First-principles data

We ran HSE06 on the AuCuGa2La(110) surface (space group P4/nmm, no. 129) (thickness t = 4.3 Å) (remark: doubtful: it includes the strain energy of another functional's geometry) and found that its surface energy is 1.11 J/m2. When the CuMo5Nb6(001) surface (space group Immm, no. 71) (thickness t = 6.7 Å) is calculated with PET-OMat-S (machine-learned potential), the surface energy is 2.60 J/m2. When the (110) surface of Mn4FePtNi4 (space group P4/m) (14.1 Å film) is calculated with r2SCAN, the surface energy is 1.94 J/m2. When the (110) surface of Ti2InAl (space group P4/mmm) (8.1 Å film) is calculated with MACE-MPA-0 (machine-learned potential), the surface energy is 1.39 J/m2. We ran r2SCAN on the CaSbSr(100) surface (space group I4/mmm, no. 139) (thickness t = 9.7 Å) and found that its surface energy is 0.68 J/m2. We ran PET-OMAD-S (machine-learned potential) on the KLi2LuSb2(11-20) surface (space group P-3m1, no. 164) (thickness t = 9.2 Å) and found that its surface energy is 0.47 J/m2. When the CoIr(001) surface (space group Pnma, no. 62) (thickness t = 10.3 Å) is calculated with r2SCAN+rVV10 (remark: doubtful: it includes the strain energy of another functional's geometry), the surface energy is 3.02 J/m2. We ran HISS on the AlIn2(001) surface (space group C2/c, no. 15) (thickness t = 11.1 Å) (remark: doubtful: it includes the strain energy of another functional's geometry) and found that its surface energy is 0.53 J/m2. We ran PET-OMat-S (machine-learned potential) on the AgCaGeNi(100) surface (space group P4/nmm, no. 129) (thickness t = 9.8 Å) and found that its surface energy is 0.68 J/m2. We ran PBEsol on the Ir3Mg2Sb(10-10) surface (space group P-3m1, no. 164) (thickness t = 15.3 Å) and found that its surface energy is 1.64 J/m2. We ran r2SCAN+rVV10 on the ordered CdS0.4Se0.6(100) surface (space group C2, no. 5) (thickness t = 4.7 Å) and found that its surface energy is 0.71 J/m2. When the ordered In0.25Al0.75As0.75Sb0.25(010) surface (space group Cm, no. 8) (thickness t = 6.3 Å) is calculated with mBEEF (remark: doubtful: it includes the strain energy of another functional's geometry), the surface energy is 0.71 J/m2. We ran HSE06 on the C2InSnY4(11-20) surface (space group P-6m2, no. 187) (thickness t = 5.4 Å) (remark: doubtful: it includes the strain energy of another functional's geometry) and found that its surface energy is 1.26 J/m2. When the AlW2(11-20) surface (space group P-3m1, no. 164) (thickness t = 6.6 Å) is calculated with r2SCAN+SOC, the surface energy is 2.67 J/m2. When the (11-20) surface of Zr2BTe (space group P63/mmc) (9.0 Å film) is calculated with PBEsol, the surface energy is 1.91 J/m2. We ran r2SCAN on the BNi6Sn2(111) surface (space group Fm-3m, no. 225) (thickness t = 8.7 Å) and found that its surface energy is 1.35 J/m2.